Compound & Case & Method & Remark & Result \\
\hline
model ruthenium native oxide, disordered RuO₂ on Ru(0001), OH density 3.8 per nm² & reaction [C4H11O3P]* + Ru(tmm)(CO)3 → [C4H11O3P]Ru(tmm)(CO)2* + CO (Ru(tmm)(CO)3 = tricarbonyl(trimethylenemethane)ruthenium) at a full inhibitor layer of butylphosphonic acid (bound by BuPO3H2 + OH* → PC4H10O3* + H2O; 3.8 per nm²), 1.57 nm² slab cell, gas phase at 10 Pa & transition-state theory on optB88-vdW//r2SCAN+rVV10 & not checked against measurements; its electronic state is in doubt; one patch of a glass that a learned potential made; with estimated vibrations & Arrhenius activation energy referenced to the adsorbed state at 250 °C 1.86 eV; common logarithm of the forward reaction rate coefficient (per second, from the adsorbed state) at 250 °C -5.1; common logarithm of the rate coefficient for the reverse process (per second) at 250 °C 6.3; Arrhenius activation energy for desorption of the gaseous product at 250 °C 0.48 eV; log10 of the desorption rate constant of the gaseous product in s⁻¹ at 250 °C 9.7; log10 of the reactive sticking coefficient at 250 °C -15.3 \\
Cu2O(100) with 5.6 bridging OH per nm² (a model of copper's native oxide), carrying the product of O-H* + Ru(dmpd)2 → O-Ru(dmpd)* + Hdmpd & reaction Ru(dmpd)* + H2 → RuH* + Hdmpd, 1.43 nm² slab cell, gas phase at 10 Pa & transition-state theory on rev-vdW-DF2//r2SCAN+rVV10 & not checked against measurements; a bond of the adsorbed molecule is much longer than in the gas; a spin crossing wasn't calculated; the precursor's own reaction is doubtful; the reference surface relaxed to a lower form & Arrhenius activation energy referenced to the adsorbed state at 250 °C 0.14 eV; common logarithm of the forward reaction rate coefficient (per second, from the adsorbed state) at 250 °C 12.0; log10 of the forward rate per site in s⁻¹ at 250 °C, ignoring the reverse reaction 1.7 \\
clean (111) surface of copper & reaction Ru(EtCp)2 → C14H17Ru* + H* (by C-H scission; Ru(EtCp)2 = bis(ethylcyclopentadienyl)ruthenium) at a full inhibitor layer of isopropanol (bound by iPrOH → C3H7O* + ½ H2; 3.4 per nm²), less one molecule per cell,, 1.48 nm² slab cell, gas phase at 10 Pa & transition-state theory on rev-vdW-DF2//r2SCAN+rVV10 & not checked against measurements; the inhibitors move aside, over an unknown barrier; with estimated vibrations & Arrhenius activation energy referenced to the adsorbed state at 250 °C 1.27 eV; common logarithm of the forward reaction rate coefficient (per second, from the adsorbed state) at 250 °C 1.6; common logarithm of the rate coefficient for the reverse process (per second) at 250 °C 7.5; log10 of the reactive sticking coefficient at 250 °C -9.7 \\
amorphous HfO₂ surface with an OH density of 6.7 nm⁻² & reaction O-H* + ZrCl4 → O-ZrCl3* + HCl at a full inhibitor layer of aniline (bound by aniline + OH* → C6H6N* + H2O; 4.2 per nm²), 1.19 nm² slab cell, gas phase at 10 Pa & transition-state theory on HSE06-D3(BJ)//r2SCAN+rVV10 & not checked against measurements; one patch of a glass that a learned potential made; with estimated vibrations & Arrhenius activation energy referenced to the adsorbed state at 250 °C 1.22 eV; common logarithm of the forward reaction rate coefficient (per second, from the adsorbed state) at 250 °C 1.4; common logarithm of the rate coefficient for the reverse process (per second) at 250 °C 0.6; log10 of the reactive sticking coefficient at 250 °C -10.4 \\
clean (0001) surface of ruthenium & reaction Ru(tmm)(CO)3 → C7H5O3Ru* + H* (by C-H scission; Ru(tmm)(CO)3 = tricarbonyl(trimethylenemethane)ruthenium) at a full inhibitor layer of hexafluoroacetylacetone (enol) (bound by Hhfac → C5HO2F6* + ½ H2; 2.5 per nm²), 1.57 nm² slab cell, gas phase at 10 Pa & transition-state theory on optB88-vdW//r2SCAN+rVV10 & not checked against measurements; the inhibitors move aside, over an unknown barrier; with estimated vibrations & Arrhenius activation energy referenced to the adsorbed state at 250 °C 1.48 eV; common logarithm of the forward reaction rate coefficient (per second, from the adsorbed state) at 250 °C -1.8; common logarithm of the rate coefficient for the reverse process (per second) at 250 °C 7.4; log10 of the reactive sticking coefficient at 250 °C -14.9 \\
hydroxylated monoclinic ZrO2(-111), with 4.5 bridging OH per nm², carrying the product of Ru(C6H6)(chd) → Ru(C6H6)* + chd & reaction Ru(C6H6)* + H2 → Ru(H2)* + C6H6 (with the co-reactant's H-H bond parted), 1.33 nm² slab cell, gas phase at 10 Pa & transition-state theory on HSE06-D3(BJ)//r2SCAN+rVV10 & not checked against measurements; a lower path may exist & Arrhenius activation energy referenced to the adsorbed state at 250 °C 0.59 eV; common logarithm of the forward reaction rate coefficient (per second, from the adsorbed state) at 250 °C 6.3; log10 of the reactive sticking coefficient at 250 °C -11.9 \\
H/Si(110) (1 H on each first-layer Si) & reaction Mo(CO)6 → Mo(CO)5* + CO, 1.25 nm² slab cell, gas phase at 10 Pa & transition-state theory on HSE06-D3(BJ)//r2SCAN+rVV10 & r2SCAN+rVV10 missed its lab check on sticking probabilities & Arrhenius activation energy referenced to the adsorbed state at 250 °C 1.41 eV; common logarithm of the forward reaction rate coefficient (per second, from the adsorbed state) at 250 °C -0.4; common logarithm of the rate coefficient for the reverse process (per second) at 250 °C 4.1; log10 of the reactive sticking coefficient at 250 °C -13.9 \\
methylated amorphous SiO₂ with 2.8 × 10¹⁴ Si-CH₃/cm² and 1.4 × 10¹⁴ OH/cm² (SiOCH model) & reaction C4H11O3Si* + H2 → Si(nBu)(OH)3 + H* at a full inhibitor layer of butyltrihydroxysilane (bound by Si(nBu)(OH)3 → SiC4H11O3* + H*; 2.8 per nm²), 1.45 nm² slab cell, gas phase at 10 Pa & transition-state theory on HSE06-D3(BJ)//r2SCAN+rVV10 & r2SCAN+rVV10 missed its lab check on layers' densities and losses; one patch of a glass that a learned potential made; the slab may have a lower form & Arrhenius activation energy referenced to the adsorbed state at 250 °C 2.59 eV; common logarithm of the forward reaction rate coefficient (per second, from the adsorbed state) at 250 °C -14.9; common logarithm of the rate coefficient for the reverse process (per second) at 250 °C 1.3; Arrhenius activation energy for desorption of the gaseous product at 250 °C 0.86 eV; log10 of the desorption rate constant of the gaseous product in s⁻¹ at 250 °C 10.3; log10 of the reactive sticking coefficient at 250 °C -27.2 \\
rutile SnO₂(110) with 4.7 nm⁻² terminal OH and 4.7 nm⁻² bridging OH & reaction O-H* + Ru(dmbd)(CO)3 → O-Ru(CO)3(dmbd·H)* (Ru(dmbd)(CO)3 = tricarbonyl(2,3-dimethylbutadiene)ruthenium), 1.29 nm² slab cell, gas phase at 10 Pa & transition-state theory on optB88-vdW//r2SCAN+rVV10 & r2SCAN+rVV10 missed its lab check on sticking probabilities; other bonds change too; sensitive to the slab's thickness; the saddle may be that of another motion; with estimated vibrations & Arrhenius activation energy referenced to the adsorbed state at 250 °C 1.12 eV; common logarithm of the forward reaction rate coefficient (per second, from the adsorbed state) at 250 °C 1.1; common logarithm of the rate coefficient for the reverse process (per second) at 250 °C 4.3; log10 of the forward rate per site in s⁻¹ at 250 °C, ignoring the reverse reaction -5.9 \\
bare C54 TiSi₂(001) surface & reaction Ru(C6H6)(chd) → C12H13Ru* + H* (by C-H scission; Ru(C6H6)(chd) = (benzene)(1,3-cyclohexadiene)ruthenium), 1.57 nm² slab cell, gas phase at 10 Pa & transition-state theory on rev-vdW-DF2//r2SCAN+rVV10 & this method missed its lab check on sticking probabilities; a higher saddle may lie on the way; the adsorbed molecule has a nearly broken bond; the slab has a lower form & Arrhenius activation energy referenced to the adsorbed state at 250 °C 0.56 eV; common logarithm of the forward reaction rate coefficient (per second, from the adsorbed state) at 250 °C 8.7 \\
clean (110) surface of tungsten & reaction Ta(NMe2)5 → Ta(NMe2)4* + NMe2* (Ta(NMe2)5 = pentakis(dimethylamido)tantalum) at a full inhibitor layer of butanethiol (bound by BuSH → C4H9S* + ½ H2; 6.1 per nm²), less one molecule per cell,, 1.48 nm² slab cell, gas phase at 10 Pa & transition-state theory on rev-vdW-DF2//r2SCAN+rVV10 & not checked against measurements; from a constrained structure, not a true saddle; the inhibitors move aside, over an unknown barrier; the reference layer relaxed to a lower form; with estimated vibrations & Arrhenius activation energy referenced to the adsorbed state at 250 °C 8.02 eV; common logarithm of the forward reaction rate coefficient (per second, from the adsorbed state) at 250 °C -67.7; log10 of the reactive sticking coefficient at 250 °C -82.8 \\
bare Ge(100) in the p(2×2) buckled-dimer reconstruction & reaction PH2(tBu) → PH(tBu)* + H* (PH2(tBu) = (tert-butyl)phosphine), 1.28 nm² slab cell, gas phase at 10 Pa & transition-state theory on rev-vdW-DF2//r2SCAN+rVV10 & this method missed its lab check on sticking probabilities; a lower path may exist & Arrhenius activation energy referenced to the adsorbed state at 250 °C 0.81 eV; common logarithm of the forward reaction rate coefficient (per second, from the adsorbed state) at 250 °C 4.9; common logarithm of the rate coefficient for the reverse process (per second) at 250 °C 3.8; log10 of the forward rate per site in s⁻¹ at 250 °C, ignoring the reverse reaction 3.1 \\
a-MoO₃ with 4.1 OH/nm² (Mo native oxide model) & reaction [C2H3O2]* + MoO2Cl2 → Cl* + [C2H3O2]MoO2Cl* at a full inhibitor layer of acetic acid (bound by AcOH + OH* → C2H3O2* + H2O; 4.1 per nm²), 1.46 nm² slab cell, gas phase at 10 Pa & transition-state theory on rev-vdW-DF2//r2SCAN+rVV10 & not checked against measurements; a structure isn't fully relaxed; from a constrained structure, not a true saddle; one patch of a glass that a learned potential made; the reference layer relaxed to a lower form; with estimated vibrations & Arrhenius activation energy referenced to the adsorbed state at 400 °C 0.94 eV; common logarithm of the forward reaction rate coefficient (per second, from the adsorbed state) at 400 °C 6.2; common logarithm of the rate coefficient for the reverse process (per second) at 400 °C 5.8; log10 of the forward rate per site in s⁻¹ at 400 °C, ignoring the reverse reaction -3.5 \\
β-Si3N4(0001) with 6.0 OH and 6.0 NH per nm², carrying the product of O-H* + Ru(acac)2(CO)2 → O-Ru(acac)(CO)2* + Hacac & reaction Ru(acac)(CO)2* + H2 → RuH(CO)2* + Hacac, 1.50 nm² slab cell, gas phase at 10 Pa & transition-state theory on HSE06-D3(BJ)//r2SCAN+rVV10 & not checked against measurements; the precursor's own reaction is doubtful; the slab has a lower form & Arrhenius activation energy referenced to the adsorbed state at 250 °C 0.71 eV; common logarithm of the forward reaction rate coefficient (per second, from the adsorbed state) at 250 °C 5.9; common logarithm of the rate coefficient for the reverse process (per second) at 250 °C 2.6; Arrhenius activation energy for desorption of the gaseous product at 250 °C 1.06 eV; log10 of the desorption rate constant of the gaseous product in s⁻¹ at 250 °C 7.7; log10 of the reactive sticking coefficient at 250 °C -5.9 \\
bare TiN(100) & reaction [CH3O3S]* + Mo(CO)6 → [CH3O3S]Mo(CO)5* + CO at a full inhibitor layer of methanesulfonic acid (bound by MeSO3H → CH3SO3* + ½ H2; 5.6 per nm²), less one molecule per cell,, 1.78 nm² cell, gas at 10 Pa & transition-state theory on rev-vdW-DF2//r2SCAN+rVV10 & not checked against measurements; with estimated vibrations & Arrhenius activation energy referenced to the adsorbed state at 250 °C 1.37 eV; common logarithm of the forward reaction rate coefficient (per second, from the adsorbed state) at 250 °C -2.6; common logarithm of the rate coefficient for the reverse process (per second) at 250 °C 4.5; Arrhenius activation energy for desorption of the gaseous product at 250 °C 0.84 eV; log10 of the desorption rate constant of the gaseous product in s⁻¹ at 250 °C 9.3; log10 of the reactive sticking coefficient at 250 °C -13.6 \\
amorphous Al₂O₃ surface with an OH density of 7.2 nm⁻² & reaction [C8H17O3P]H* + MoO2Cl2 → [C8H17O3P]MoO2Cl* + HCl at a full inhibitor layer of octylphosphonic acid (bound by OctPO3H2 → OctPO3H2*; 4.5 per nm²), 1.11 nm² slab cell, gas phase at 10 Pa & transition-state theory on ωB97M-V//r2SCAN+rVV10 & not checked against measurements; from a constrained structure, not a true saddle; one patch of a glass that a learned potential made; the constraint may raise the top; the products lie above the transition state; the reference layer relaxed to a lower form; the slab has a lower form; with estimated vibrations & Arrhenius activation energy referenced to the adsorbed state at 400 °C 1.18 eV; common logarithm of the forward reaction rate coefficient (per second, from the adsorbed state) at 400 °C 3.5; log10 of the reactive sticking coefficient at 400 °C -10.7 \\